First-principles data

- W(110) on RuB2(110) (ruthenium diboride structure): r2SCAN+rVV10 equilibrium interfacial distance d_0 1.76 Å
- Be contact to β-Ga2O3(-201): DFT-r2SCAN specific interfacial energy -3.29 J/m²
- amorphous Ga0.6Al0.4O1.5 on 4H-SiC: dielectric-dependent PBE0 (remark: a learned potential made the glass) computed band gap of the dielectric 5.384 eV
- crystalline V3Al on amorphous HfSiO4 with 4.5 O/nm² between them: DFT-r2SCAN (remark: a learned potential made the glass; this method failed its lab check) metal gate effective work function 4.227 eV
- ScIr contact to GaAs(001): r2SCAN with HSE06 band edges (remark: this method failed its lab check) electron barrier height 0.49 eV, hole barrier height 0.74 eV
- HfS2(0001) (P-3m1) contacted by VH2(111) (Fm-3m): r2SCAN+rVV10 with HSE06 band edges (remark: this method failed a lab check: a barrier's change between two metals on one substrate) electron barrier height 0.22 eV, hole barrier height 1.62 eV
- O_As at the AlAs/GaAs(001) interface, 1.56×10¹⁴ cm⁻²: DFT-HSE06 (remark: a nearly equal site gives another shift) energy difference ΔE (As site in the bulk-like region of GaAs minus main interfacial site) 1.02 eV, energy for As-site substitution in the second AlAs atomic layer with respect to the main interfacial site 0.00 eV, energy difference ΔE (As site in the bulk-like region of AlAs minus main interfacial site) 0.03 eV
- 2D heterostructure In2Se3-tet/MoxW1−xTe2 (x = 0.25): HSE06 with r2SCAN's spin-orbit shift computed energy gap of Mo0.25W0.75Te2 1.223 eV, computed energy gap of In2Se3-tet 1.504 eV